Calculated properties

- CsTl2AcI6 (space group R3): r2SCAN+rVV10 nearest-neighbour bond length d(Ac–I) 3.26 Å, nearest-neighbour bond length d(Tl–I) 3.41 Å, nearest-neighbour bond length d(Cs–I) 3.74 Å
- Sc₄Pd₃In (space group R-3m): r2SCAN meta-GGA nearest-neighbour bond length d(Sc–Pd) 2.74 Å, nearest-neighbour bond length d(Sc–In) 2.97 Å
- Mg₃Pd₆Pt (space group P2₁/m): r2SCAN meta-GGA nearest-neighbour bond length d(Mg–Pd) 2.64 Å, NN Pd–Pd separation 2.72 Å, nearest-neighbour bond length d(Pd–Pt) 2.73 Å
- Rb₂TbDyS₄ (space group P2/m): r2SCAN+rVV10 nearest-neighbour bond length d(Dy–S) 2.76 Å, nearest-neighbour bond length d(Tb–S) 2.77 Å, nearest-neighbour bond length d(Rb–S) 3.29 Å
- LaNi₃CuAl (space group P-6m2): r2SCAN meta-GGA nearest-neighbour bond length d(Ni–Cu) 2.43 Å, nearest-neighbour bond length d(Ni–Al) 2.44 Å, nearest-neighbour bond length d(La–Cu) 3.02 Å
- Tl₂AlPu₃O₁₂ (space group C2/m): r2SCAN meta-GGA nearest-neighbour bond length d(Al–O) 1.86 Å, nearest-neighbour bond length d(Pu–O) 1.88 Å, nearest-neighbour bond length d(Tl–O) 2.84 Å
- Ba₂FeScO₅ (space group Cmc2₁): r2SCAN+U nearest-neighbour bond length d(Fe–O) 1.84 Å, nearest-neighbour bond length d(Sc–O) 1.95 Å, nearest-neighbour bond length d(Ba–O) 2.66 Å
- Mg2PaN3 (space group Immm): r2SCAN meta-GGA nearest-neighbour bond length d(Mg–N) 2.26 Å, nearest-neighbour bond length d(Pa–N) 2.26 Å